{"formula": "wurtzite AlN", "sg": "P63mc", "case": "Ti replacing Al adjacent to O replacing N, charge -1, spin 3/2, about C1 symmetry, nucleus: Al with 4 N at 1.85 to 1.90 Å, 5.23 Å from the atom with the most spin", "xc": "HSE", "remark": "the isotropic part lacks core polarization", "principal ²⁷Al hyperfine value (smallest in size) [MHz]": 15.3, "principal ²⁷Al hyperfine value (middle in size) [MHz]": 15.5, "principal ²⁷Al hyperfine value (largest in size) [MHz]": 17.7}